Computed values

HSE06 hybrid DFT gives the (V_O + H) complex near the SiO2/4H-SiC interface, polar faces (2.6 Å into the amorphous SiO2 from interface 1, the Si face, (0001), of 4H-SiC against SiO2) (remark: one site in one model; shallow levels aren't counted; the passivant doesn't stay bonded at the defect) a favoured charge state with the Fermi energy at the 4H-SiC VBM of 1 e and a q(EF = EC), 4H-SiC of -1 e.